Heusler VCo$_{2}$Si was studied in r2SCAN meta-GGA, where its largest local moment equals 1.20 Bohr magnetons, its magnetization equals 0.78 T, its magnitude of the spin polarisation P at the Fermi energy equals 100 % and its min(E$_{non}$-FM) − E$_{FM}$ equals 100 meV per magnetic atom. cubic Ga$_{3}$AgTe$_{5}$ [P2$_{1}$3, No. 198] was studied in r2SCAN+rVV10, where its atomic volume equals 30.9 Å3/atom. Within r2SCAN meta-GGA, the (001) surface of CsNi12CuZn9Sb2 [P4/mmm] (no spin) is found to have a surface energy of 0.24 J m⁻². Within r2SCAN+rVV10, hexagonal Mo$_{3}$W$_{3}$In$_{2}$S$_{6}$ [P-6, No. 174] is found to have a shear modulus G of 25 GPa and a Young's modulus (Y) of 64 GPa. In experiments on CrCs2O4 (Pnma), the density is 4.237 g/cm³. orthorhombic CrCs$_{2}$O$_{4}$ [Pnma, No. 62] was studied in r2SCAN meta-GGA, where its density equals 4.25 g/cm³, its energy relative to competing phases equals -203 meV/atom and its energy of cohesion equals 4.48 eV/atom. trigonal Cd$_{3}$Ag$_{2}$Mg$_{3}$Ca$_{4}$As$_{8}$ [P3m1, No. 156] was studied in r2SCAN meta-GGA, where its bulk modulus K equals 56 GPa. Within r2SCAN+rVV10, rhombohedral Ag$_{2}$Sr$_{2}$SeSF$_{2}$ [R3m, No. 160] is found to have a net spin moment of 0.00 μ_B/atom. Within RPBE, rhombohedral CuTe [R-3m, No. 166] (face: (0 0 1)) (remark: on (0001)) is found to have a potential of zero charge (RPBE) of 0.66 V and a C$_{dl}$ (RPBE) of 14.0 μF/cm².